Calculated properties

r2SCAN predicts that Am2O2CN2 [P-3m1] has a heat of formation of -1.94 eV/atom.
r2SCAN predicts that Si: silicon with 1 B and 3 O added, and 1 Si removed, in charge state −1, structure 7cc999 has an energy change from the start of -1.05 eV.
r2SCAN+rVV10 gives ordered Cs0.5Li0.5Cl [P4/nmm] a mass per unit volume of 3.16 g/cm³, an E_hull (compound itself excluded from the hull) of 3 meV atom⁻¹ and a cohesive energy of 3.49 eV/atom.
r2SCAN+rVV10 predicts that Tl2S [P-3m1] has a magnetic moment per atom of 0.00 μB per atom.
golden-rule ionisation rates on PBE orbitals with energies matched to HSE06 predicts that Ga4AsP3 (thickness 1.5 um, dopant conc. 1E+15 cm-3) has an electron ionization threshold E_th of 3.64 eV.
r2SCAN predicts that Al2ScYO6 [P2_1/m] has a mass per unit volume of 4.82 g/cm³, an E_hull (compound itself excluded from the hull) of 40 meV atom⁻¹ and a cohesive energy of 6.82 eV/atom.
PBE-D3(BJ) predicts that zeolitic SiO2 of FER topology under 1 bar at 270 K has an excess energy over the quartz structure of 10.3 kJ/mol per T.
BEEF-vdW gives Ga6HfDy [Fm-3m] a heat of formation of -0.41 eV/atom.